Calculated properties

| Formula | Space group | Method | Result |
|---|---|---|---|
| Cd2 Mg1 S6 Zn3 | P3m1 | MACE-MPA-0 (machine-learned potential) | bulk modulus B 59 GPa |
| ordered CdS$_{0.2}$Te$_{0.8}$ | I$\bar{4}$m2 | PET-OMAD-S (machine-learned potential) | lowest Γ-point phonon frequency excluding acoustic modes (imaginary reported as negative) 30.73 cm^-1 |
| Ag1 Al2 Cu2 Pt3 | Fmmm | r²SCAN+SOC | E$_{form}$ -0.54 eV/atom |
| Co1 Ni1 P4 W2 | P$\bar{3}$m1 | PBEsol | electrical resistivity at 300 K 32.0 uOhm cm |
| Na2LaBiTeS3 | Pm | PBEsol | harmonic mean of the directional hole effective masses 0.691 m_0; VRH shear modulus G 20.54 GPa; E$_{VRH}$ 52.12 GPa; highest zone-center phonon frequency of the computed cell 244.4 cm^-1; energy of mixing ΔE$_{mix}$ (reference states: Na$_{2}$LaBiTe$_{4}$ and Na$_{2}$LaBiS$_{4}$, both in space group P2/m) 8.304 meV atom⁻¹; Poisson's ratio ν$_{H}$ in the Hill approximation 0.268 |
| ordered InP$_{0.4}$As$_{0.2}$Sb$_{0.4}$ | R3m | PET-MAD-S 1.6 (machine-learned potential) | bulk modulus B 53 GPa |
| Na4SeS | P4/mmm | HSE06 | calculated E$_{g}$ 3.23 eV |
| Be3 Se5 Zn2 | R3m | vdW-DF2 | calculated lowest direct band-gap energy E$_{dir}$ 2.189 eV |